First-principles data

| crystal | space group | system | functional | cell volume per atom [Å^3/atom] |
|---|---|---|---|---|
| monoclinic Ag3Au2InSn2 | Pm, monoclinic | -1.6% [001] uniaxial strain | r²SCAN | 21 |
| monoclinic MgZn3O4 | Pm, monoclinic | - | GGA-PBEsol | 12 |